Simulation summary

Within r2SCAN, RbLaSiC₄N₈ (space group I4̄) is found to have a mh* (ab plane) of 4.2 m_e and a hole effective mass along [001] of 10 m_e.
Zr₅Sc (space group P6̄2m) was studied in r2SCAN, where its enthalpy of formation equals -0.01 eV per atom.
Within r2SCAN, AlMgLa₁₄ (space group P4/mmm) is found to have a mean Bader effective charge QB of La of 0.15 e, a mean Bader effective charge QB of Mg of -0.56 e and a mean Bader effective charge QB of Al of -1.58 e.
ordered ZrSb₀.₅As₀.₅ (space group P6₃/mmc) was studied in r2SCAN, where its worst-axis ρ0λ equals 46.5 ×10⁻¹⁶ Ω m².
Within GW (G0W0 from r2SCAN), HIO3 (space group P212121) is found to have a calculated band-gap energy of 5.20 eV.
VMg₃Cl₈ (space group R3̄m) was studied in HSE06, where its calculated Eg (direct) equals 4.50 eV.
Na2Ti9O19 (space group C2/m) was studied in r2SCAN, where its enthalpy of formation equals -3.19 eV per atom.
Within r2SCAN+U shifted to the HSE06 gap, MgCoF5 (space group C2/c) is found to have a principal index of refraction at λ = 589 nm with vibration direction 3° from c of 1.48, a refractive index along the b axis at 589 nm of 1.53 and a n(589 nm) nearly ⊥ bc of 1.62.
GaCu₂LaSr₂O₇ (space group Ima2) was studied in r2SCAN, where its electron band mass equals 0.97 m_e.
PtMg (space group P4/mmm) was studied in r2SCAN, where its D(EF) with spin-orbit interaction equals 0.30 per eV per atom and its SOC-corrected cohesive energy equals 4.28 eV per atom.
Within r2SCAN+U, Mn₈Ba₈O₂₁ (space group Pm) is found to have an electron effective mass along a of 6.1 m_e and an electron m* (∥ b) of 30 m_e.
CrIn₂BiS₆ (space group P2₁/m) was studied in r2SCAN+rVV10, where its bulk modulus B0 equals 30 GPa.